Calculated properties

Calculations on LaTiP2 (R-3m) with SCAN+rVV10 (remark: doubtful: it includes the strain energy of another functional's geometry) yield a formation energy per atom of -1.41 eV atom⁻¹.
Calculations on As3InS6 (Cmc21) with DFT-r2SCAN yield a formation energy per atom of -0.19 eV atom⁻¹.
Calculations on HgNiC4N4S4 (I-4) with vdW-DF-C09 (remark: doubtful: it includes the strain energy of another functional's geometry) yield a formation energy per atom of 0.28 eV atom⁻¹.
Calculations on Ti5Ir (C2/m) with MS-B86bl (remark: doubtful: it includes the strain energy of another functional's geometry) yield a formation energy per atom of -0.35 eV atom⁻¹.
With DFT-r2SCAN, we obtain for Ga2AlAs2Sb (P3m1) a formation energy per atom of -0.37 eV atom⁻¹.
Calculations on TiHfCr (Imma) with DFT-HSE06 yield a formation energy per atom of 0.49 eV atom⁻¹.
With DFT-PBEsol, we obtain for SrYMg4Co2 (Amm2) a formation energy per atom of 0.07 eV atom⁻¹.
Calculations on La2Ir4GeSi3 (P-4m2) with DFT-PBEsol yield a formation energy per atom of -1.00 eV atom⁻¹.
Calculations on SnAl2C (R-3m) with DFT-PBEsol yield a formation energy per atom of 0.03 eV atom⁻¹.
Calculations on Ti5Se6Te4 (P-3m1) with DFT (LDA) (remark: doubtful: it includes the strain energy of another functional's geometry) yield a formation energy per atom of -0.95 eV atom⁻¹.
With SevenNet-0 (machine-learned potential), we obtain for Cd2ScBiO6 (R3) a formation energy per atom of -1.63 eV atom⁻¹.
Calculations on HfCr2AlC2 (P63/mmc) with PET-OMat-S (machine-learned potential) yield a formation energy per atom of -0.37 eV atom⁻¹.